DFT results

HISS+SOC gives the (0 0 1) surface plane of GaNbO4 (P2/c) (12.4 Å film) an IP of 8.6 eV.
r2SCAN meta-GGA gives Sc4In2AlN7 (Imm2) a theoretical maximum gap around the Fermi energy of 1.655 eV and a theoretical E_gap (HOMO-LUMO) of 1.655 eV.
PBEsol+DMFT predicts that Cs2InCrI2Cl4 (I4/mmm) has a theoretical band gap of 1.0 eV.
MACE-MPA-0 (machine-learned potential) predicts that Rb6Li2Ag4BiSb3 (Cm) (remark: doubtful: it relaxed to a cell whose proportions differ from the given one's by over 8%) has a volume of 36 Å3/atom.
optB88-vdW predicts that the (100) surface of SrS3 (Aea2) (13.5 Å film) has an IP of 4.7 eV.
DFT-LDA predicts that YTiIr2Al (I-4m2) has a mean density of states in a window of roughly ±0.2 eV centred on E_F of 0.773 states/eV per atom.
DFT (PBEsol) predicts that the (1 0 0) surface plane of MoFe4 (I4/m) (9.6 Å film) has a WF of 4.6 eV.
DFT (PBEsol) predicts that Ni2GaS3 (Cc) has a frequency of the lowest Γ-point optical mode (negative values denote imaginary frequencies) of 61.91 cm⁻¹.
PET-MAD-S 1.6 (machine-learned potential) predicts that Sc6Zn5Sn (Cmmm) has a Voigt–Reuss–Hill shear modulus of 36.95 GPa, a Hill-averaged Young's modulus of 94.77 GPa, a Voigt-Reuss-Hill Poisson ratio ν_VRH of 0.282, a speed of sound (longitudinal, polycrystalline) of 4.866 km s⁻¹, a polycrystalline shear wave velocity of 2.679 km s⁻¹ and an elastic Debye temperature θ_D of 331.8 K.
HSE06 hybrid DFT predicts that the point defect Pt_{Pd} (15-fold site) in V3Pd4 (Cmmm) (1 in 16) (remark: doubtful: it includes the strain energy of another functional's geometry) has an energy of substitution of -0.5 eV.
SOGGA predicts that Sr5SnS6 (C2/m) has a volume of 26 Å3/atom.
rVV10 gives Al3GaTe10 (P1) (remark: doubtful: it relaxed to a cell whose proportions differ from the given one's by over 8%) a hole effective mass (harmonic mean over directions) of 0.588 m0, a Voigt–Reuss–Hill shear modulus of 12.96 GPa, a Hill-averaged Young's modulus of 32.44 GPa, a maximum zone-centre phonon frequency ω_max of the modelled cell of 343.4 cm⁻¹, a ΔH_mix relative to Al2Te5 (C2/m) and Ga2Te5 (C2/m) of 0.455 meV per atom and a Voigt-Reuss-Hill Poisson ratio ν_VRH of 0.251.
HSEsol predicts that a sheet of MnS2 has an electron affinity of 5.3 eV.
HSE06 hybrid DFT predicts that TaMoCo5Al (Amm2) (remark: doubtful: the cells may be in different spin or electronic states, so their differences needn't come from the stated change) has a mean density of states in a window of roughly ±0.4 eV centred on E_F of 0.532 states/eV per atom.
DFT (PBEsol) predicts that the (10-10) surface of CaMgPt2Al2 (P-3m1) (15.2 Å film) has a specific surface energy of 1.7 J/m^2.
HSE03 gives the neutral point defect Pd_{i} in half-Heusler YbPdBi (24-atom cell) (remark: doubtful) a mean density of states in a window of roughly ±0.4 eV centred on E_F of 1.224 states/eV per atom.
DFT (PBEsol) predicts that a neutral P-on-Ru antisite in TaRuP (Pnma) (24-atom cell, from the pure elements) has a ΔE_f of 3.0 eV.
DFT (PBEsol) predicts that F substituting for N (next to 3 Ta and 3 V) in TaNbV2N4 (P-6m2) (1 in 16) has an energy of substitution of 1.5 eV.
DFT (PBEsol) predicts that the neutral point defect Ca_{Lu} in CaLu2O4 (Fd-3m) (28-atom cell) has a cell spin magnetic moment of 0.997 μB and a maximum local spin moment of 0.081 μB.
r2SCAN meta-GGA predicts that the (10-11) surface plane of ScInO (R-3m) (8.9 Å film) has a specific surface energy of 0.8 J/m^2.
r2SCAN meta-GGA gives Ba2ZnPAs (P21/m) a hole effective mass (harmonic mean over directions) of 0.253 m0.
HSE06+BSE gives a two-dimensional structure of HfSe2 (R-3m) (2 layers) a binding energy of the lowest Q = 0 exciton of 0.366 eV and a photon energy of the first optically allowed exciton resonance of 1.756 eV.
r2SCAN meta-GGA gives U2O2Te (I4/mmm) a maximum local spin moment of 2.273 μB.
HSE06 hybrid DFT predicts that MnNi3TeSe3 (R3m) (remark: doubtful: it includes the strain energy of another functional's geometry) has a formation energy per atom of -0.1 eV/atom.
HISS predicts that the (11-20) surface plane of CsScS2 (P63/mmc) (9.6 Å film) has a theoretical E_g (direct) of 3.245 eV.
optB88-vdW predicts that the neutral point defect Si_{C} (site 2 of 3) in Si5C3 (P3m1) (32-atom cell, Si-rich) (remark: doubtful: it includes the strain energy of another functional's geometry) has a ΔE_f of 2.4 eV.
PET-OMAD-S (machine-learned potential) predicts that NbW2Mo (Fm-3m) has a K_0 of 250 GPa.
DFT (PBEsol) gives the point defect Zr_{Ce} in CeCoGe3 (I4mm) (1 in 5) an energy of substitution of 1.6 eV.
r2SCAN meta-GGA predicts that the point defect Cd_{In} (site 2 of 4) in In4GaAlSb6 (C2) (1 in 12) has a lattice parameter a of 8.102 Å, a cell parameter along the b axis of 24.30 Å, a lattice parameter c of 3.194 Å, a mean dopant-site bond length (CN = 6) of 3.037 Å and a relative variation of the volume per atom of -0.416 %.
DFT (PBEsol) predicts that Sc2SbSe (Pmmn) has an elastic Debye temperature θ_D of 343.9 K.
DFT (PBEsol) predicts that the neutral point defect W_{Ta} in TaW2Mo5 (I4/mmm) (32-atom cell) has a mean density of states in a window of roughly ±0.4 eV centred on E_F of 0.515 states/eV per atom.
DFT (PBEsol) predicts that a (101)-oriented film of BaSr2In3 (about 8 Å thick ({310} on the underlying cubic axes), with Tl for the outermost In) has a theoretical band gap of 0.0 eV.